Simulation summary

## polar orthorhombic (Pca2_1) Hf₀.₅Zr₀.₅O₂, Ge on 3.12% of cation sites, uncompensated O vacancies on 1.56% of O sites, stress-free, one quasi-random Zr16Hf15GeO63 cell, uniform polarization reversal with the polar and spacer layers swapping roles
r2SCAN+rVV10 results
remark: another path to the same state is lower
average volume per cation in the transition-state structure: 35.91 Å3
computed electronic band gap (at the transition state): 3.10 eV